Calculated properties

1. AlSb (aluminum antimonide), interstitial Ru: DD-RSH-CAM nearest-neighbour Ru–Al distance, charge state +1 2.62 Å, nearest-neighbour Ru–Al distance, charge state 0 2.61 Å, nearest-neighbour Ru–Al distance, charge state -2 2.39 Å